A 2D form of BiSbSeTe2 (two layers, parallel, Te over Bi) was studied in PBE+D3(BJ) (remark: doubtful), where its ionization energy equals 5.46 eV. A 2D form of WSeTe (two layers, parallel, Te over a hollow) was studied in rev-vdW-DF2 (remark: doubtful), where its ionization energy equals 5.51 eV.